* Pt2Al3 [P-3m1], r2SCAN structure: r2SCAN + Boltzmann transport with a constant relaxation time (remark: this method missed its lab check on Hall coefficients for a constant mean free path) initial slope dρ_H/dB of the ordinary Hall resistivity for B ∥ a at 295 K (negative if electron-like) 4.60 ×10⁻¹⁰ m³/C, RH (ordinary, B → 0, B ∥ c, T = 295 K, negative if electron-like) 4.86 ×10⁻¹⁰ m³/C, ordinary Hall coefficient R0 in the weak-field limit at 295 K, averaged over directions (negative for electron-like carriers) 4.68 ×10⁻¹⁰ m³/C
* Zr-doped wurtzite GaN with Zr on 6.25% of cation sites and charge-compensating vacancies on 2.08% of cation sites, stress-free, one quasi-random Ga44Zr3N48 cell: DFT (PBEsol) (remark: not checked against measurements) basal-plane static dielectric constant at fixed strain 10.79, static dielectric tensor component ε33 at fixed strain 12.28